Within optB88-vdW//r2SCAN+rVV10, FC6H4NH2 adsorbed on clean Cu(111) surface (cell footprint 0.88 nm²) (remark: not checked against measurements) is found to have an adsorption energy of the intact molecule, negative when bound of -0.99 eV.
Within HSE06 (relaxed in HSE06), N_O in amorphous In-Ga-Zn-O (In:Ga:Zn = 5:1:6) (O site originally coordinated by two Zn at 1.90 and 1.93 Å and one In at 2.09 Å) (remark: a learned potential made the glass; not checked against measurements, and a related check on crystals missed; one site in one model) is found to have a (+1/0) donor level below the conduction band of 0.82 eV, a (0/-1) acceptor level below the conduction band of 0.56 eV, a (+1/-1) transition level above the valence band of 1.60 eV, a (+1/0) donor level above the valence band of 1.47 eV and a (0/-1) acceptor level above the valence band of 1.73 eV.
gaseous VO (name: vanadium monoxide) was studied in B2GP-PLYP-D3(BJ)//ωB97X-D3(BJ) (remark: the doublet is spin-contaminated, so the true gap may differ much), where its electronic spin-state splitting E_doublet − E_quartet equals 0.45 eV.
zinc blende AlN with Lu on 50% of the cation sites (stress-free, one quasi-random Al24Lu24N48 cell) was studied in r2SCAN+rVV10 (remark: not checked against measurements), where its lattice parameter a equals 4.725 Å.